Simulation summary

- tetragonal Ba$_3$TiO$_5$ in I4/mcm: r²SCAN with the gap of HSE06, with independent particles highest principal refractive index n$_{max}$ (λ → ∞) 1.96, WDD single-effective-oscillator energy E$_o$ 9.4 eV
- monoclinic Cu$_2$VO$_3$(AsO$_4$) in Cm: r²SCAN+U (remark: with a line 92% as strong at 908 cm⁻¹) frequency of the most intense IR-active mode 771 1/cm
- LiMg2Ag2 in Cmcm: DFT (r2SCAN) r.m.s. velocity on the Fermi surface 10.58 10⁵ m/s, plasma frequency along the a axis 7.29 eV, ω$_p$ (E ∥ b) 6.76 eV, ħω_p,c 7.48 eV
- Heusler Cu$_2$ZrAl in Fm$\bar{3}$m, gap: HSE06, wavelength: 365, period: 100, width: 30, height: 150: PBEsol, with independent particles thin-film refractive index (n) at λ = 365 nm 3.27, k (film, λ = 365 nm) 2.45
- La2Sn2O7 in Fd-3m, temperature: 300, grain: 20: Boltzmann equation in PET-MAD, on a structure that the potential relaxed and DFT didn't mean lattice thermal conductivity κ$_L$ at 300 K (BTE, machine learning potential) 6.02 W/m-K, largest eigenvalue of the κ$_l$ tensor at 300 K (MLIP + BTE) 6.02 W/m-K, smallest principal value of the MLIP-based BTE lattice thermal conductivity tensor at 300 K 6.02 W/m-K, lattice thermal conductivity anisotropy ratio κ$_{max}$/κ$_{min}$ at 300 K (BTE, machine-learned potential) 1.00, direction-averaged LTC in the isotopically pure limit at 300 K (MLP-based phonon BTE) 6.04 W/m-K, mode-averaged relative phonon linewidth ⟨Γ/ω⟩ (MLFF + BTE, 300 K) 2.10 %
- orthorhombic Zr$_3$O$_3$N$_2$ in Cmcm, start: r²SCAN: GW (G0W0 from r²SCAN) computed band gap E$_g$ 4.4 eV
- tetragonal Cu$_2$BeSiTe$_4$ in I$\bar{4}$: r²SCAN+rVV10 heat of formation -0.2 eV/atom
- Cu3BS4 in I-42m: DFT (r2SCAN) heat of formation -0.4 eV/atom
- monoclinic MgHg$_2$Te$_3$ in Cc, temperature: 300, mass of: Hg, mass: 65.4: Boltzmann equation in r²SCAN+rVV10, with Hg's mass set to 65.4 Tr(κ$_{ph}$)/3 at T = 300 K from the phonon Boltzmann equation at the r2SCAN level, with one atomic species assigned a different mass 0.79 W/m-K, r2SCAN Boltzmann-transport lattice thermal conductivity κ$_l$ along the best-conducting direction at 300 K after mass substitution on one element 0.82 W/m-K, lattice thermal conductivity along the least conductive direction at 300 K (BTE, r2SCAN, one element's atomic mass modified) 0.75 W/m-K, r2SCAN-BTE phonon thermal conductivity anisotropy factor (highest/lowest direction) at 300 K after changing the atomic mass of one element 1.09, mean phonon thermal conductivity of the isotopically pure crystal at 300 K from the Boltzmann transport equation in r2SCAN, with the mass of one element altered 0.79 W/m-K, r²SCAN BTE mode-averaged phonon linewidth normalized by frequency at 300 K with mass substitution on one element 4.62 %
- monoclinic AgSn$_2$Sb$_3$ in Cc: DFT (r2SCAN) net magnetization 0.0 μB per atom
- orthorhombic ordered ZnTe$_{0.25}$S$_{0.75}$ in Pmn2$_1$: HSEsol (remark: without LO-TO splitting) highest-frequency Γ mode without LO–TO splitting 327 1/cm
- Th3SnC in Cmcm: DFT (r2SCAN) bulk resistivity at room temperature 64 μΩ-cm
- monoclinic Ag$_3$ZnIn in P2$_1$/m: DFT (r2SCAN) mass per unit volume 9.49 g/cm^3, formation energy with respect to competing phases 24 meV/atom, cohesive energy 2.53 eV/atom, DOS at E$_F$ 0.24 per eV per atom
- trigonal Nd$_4$N$_2$Cl$_3$(0001) surface in P$\bar{3}$m1: r²SCAN+rVV10 WF 5.0 eV
- Mg3TeSe2 in Cc: strained cells' levels (r²SCAN, without spin-orbit coupling) DP constant for holes 2.2 eV
- monoclinic strontium orthosilicate: hybrid DFT (HSE06) computed direct gap E$_g$^dir 6.37 eV